Computed values

Crystal; Case; Functional; Remark; Result
bilayer of BiTeBr (Te-Bi-Br from the bottom) on BiTeBr (Br-Bi-Te from the bottom) in AcB CaB stacking; sites lettered from the bottom, anions in capitals; rev-vdW-DF2; not checked against measurements; VBM relative to the vacuum level above -6.284 eV
a bilayer of WSiGeN4 (N-Si-N-W-N-Ge-N from the bottom) on MoSi2N4 in AbBcBbA CaAbAaC stacking; sites lettered from the bottom, anions in capitals, strained to a common lattice; r2SCAN+rVV10; not checked against measurements; "VB edge position at Γ relative to E_vac on the upper side -5.692 eV; layer-projected weight of the valence band maximum (VBM) on layer 1 from the bottom 2 %; layer-projected weight of the valence band maximum (VBM) on layer 2 from the bottom 98 %; CB edge position (K point) vs. top vacuum level -4.383 eV; proportion of the conduction-band-edge state localised in layer 1 from the bottom 100 %; proportion of the conduction-band-edge state localised in layer 2 from the bottom 0.00 %"
vertical stack of monolayer HfS2 (top) and polar monolayer CuGaP2Se6 (bottom); √3×√3 on 1×1 cells, rotated by 30°, the polar layer strained to fit, the polar layer's dipole away from HfS2, which lies on its side without the Cu; rev-vdW-DF2 with spin-orbit coupling; not checked against measurements; "valence band maximum relative to the vacuum above, at Γ in the supercell's folded zone -5.772 eV; layer-projected weight of the valence band maximum (VBM) on layer 1 from the bottom 100 %; layer-projected weight of the valence band maximum (VBM) on layer 2 from the bottom 0.00 %; EC − E_vac,top at M (supercell folded Brillouin zone) -5.360 eV; proportion of the conduction-band-edge state localised in layer 1 from the bottom 2 %; proportion of the conduction-band-edge state localised in layer 2 from the bottom 98 %"
bilayer of HfSSe (S-Hf-Se from the bottom) in AbC AcB stacking; sites lettered from the bottom, anions in capitals; HSE06 on r2SCAN+rVV10 geometries; not checked against measurements; "VB edge position at Γ relative to E_vac on the upper side -6.355 eV; layer-projected weight of the valence band maximum (VBM) on layer 1 from the bottom 36 %; layer-projected weight of the valence band maximum (VBM) on layer 2 from the bottom 64 %; E_CBM at M w.r.t. the vacuum above the top surface -4.879 eV; proportion of the conduction-band-edge state localised in layer 1 from the bottom 52 %; proportion of the conduction-band-edge state localised in layer 2 from the bottom 48 %"
AbC–BccB-stacked parallel van der Waals heterobilayer of GaSe-type AlSe on ZrS2; sites lettered from the bottom, anions in capitals, strained to a common lattice; rev-vdW-DF2; not checked against measurements; "VBM relative to the vacuum level above -6.045 eV; E_CBM − E_vac (top side) -5.349 eV"
PtSSe/PtSe2 heterobilayer (top/bottom) in AbC/BaC stacking, upper layer Se-Pt-S bottom to top; sites lettered from the bottom, anions in capitals, strained to a common lattice; optB86b-vdW; not checked against measurements; "VBM relative to the vacuum level above -6.067 eV; E_CBM − E_vac (top side) -5.349 eV"
vertical stack of monolayer PtSe2 (top) and polar monolayer CuGaP2Se6 (bottom); √3×√3 on 1×1 cells, rotated by 30°, the polar layer strained to fit, the polar layer's dipole away from PtSe2, which lies on its side without the Cu; r2SCAN+rVV10; not checked against measurements; "valence band maximum relative to the vacuum above (at 0.73 of the way from Γ to M in the supercell's folded zone) -5.947 eV; layer-projected weight of the valence band maximum (VBM) on layer 1 from the bottom 14 %; layer-projected weight of the valence band maximum (VBM) on layer 2 from the bottom 86 %; CBM energy vs. upper vacuum level (supercell Γ point) -4.996 eV; proportion of the conduction-band-edge state localised in layer 1 from the bottom 96 %; proportion of the conduction-band-edge state localised in layer 2 from the bottom 4 %"
an antiparallel bilayer of CdCl2 on ZrSe2 in AbC BaC stacking; sites lettered from the bottom, anions in capitals, strained to a common lattice; optB86b-vdW; not checked against measurements; "VBM relative to the vacuum level above -5.710 eV; E_CBM − E_vac (top side) -5.252 eV"
5-layer stack of InSe in AbbA BccB CaaC BccB CaaC stacking; sites lettered from the bottom, anions in capitals; HSE06 on r2SCAN+rVV10 geometries; not checked against measurements; "valence band edge relative to the vacuum level above the top surface (at 0.09 of the distance from Γ to M) -5.879 eV; layer-projected weight of the valence band maximum (VBM) on layer 1 from the bottom 10 %; layer-projected weight of the valence band maximum (VBM) on layer 2 from the bottom 24 %; layer-projected weight of the valence band maximum (VBM) on layer 3 from the bottom 31 %; layer-projected weight of the valence band maximum (VBM) on layer 4 from the bottom 25 %; layer-projected weight of the valence band maximum (VBM) on layer 5 from the bottom 10 %"
an antiparallel bilayer of WGe2N4 in AbBcBbA BaAcAaB stacking; sites lettered from the bottom, anions in capitals; optB86b-vdW; not checked against measurements; "VBM relative to the vacuum level above -5.404 eV; E_CBM − E_vac (top side) -4.189 eV"
Al2SSe2 quintuple layer of α-In2Se3 type (Se-Al-Se-Al-S from the top); relaxed from a polar start, fourfold metal below and sixfold above; HSE06 on r2SCAN+rVV10 geometries; "not checked against measurements; another form is lower than the polar one"; "valence band edge relative to the vacuum level above the top surface (at 0.20 of the distance from Γ to M) -6.946 eV; E_CBM at M w.r.t. the vacuum above the top surface -4.963 eV"
6-layer WSe2 stack with AbA CaC AbA BcB CaC AbA stacking; sites lettered from the bottom, anions in capitals; rev-vdW-DF2; not checked against measurements; "VBM relative to the vacuum level above -5.168 eV; E_CBM − E_vac (top side) -4.189 eV"